{"formula": "hR24-tungsten triboride", "xc": "DFT (r2SCAN)", "elastic stiffness constant C11 [GPa]": 666, "elastic stiffness constant C12 [GPa]": 101, "elastic stiffness constant C13 [GPa]": 175, "elastic stiffness constant C33 [GPa]": 479, "elastic stiffness constant C44 [GPa]": 281, "elastic stiffness constant C14 [GPa]": 10.4}
{"formula": "Ca₄Cu₂Zn₃", "sg": "C2/m, #12", "xc": "DFT (r2SCAN)", "elastic stiffness constant C46 [GPa]": -8.7}